First-principles data

[r²SCAN ΔSCF on r²SCAN+rVV10 geometries] hydroxyl-covered α-Al2O3(0001) bearing 5.1 bridging and 5.1 terminal OH per nm², surface Al atom (bonded to 4 O; 1.7 Å below the surface's top heavy atom; one of 7 alike) (remark: its calibration, in a metal, may not carry over): Al 2p3/2 binding energy (referenced to the vacuum level, calibrated to one measured line) = 79.44 eV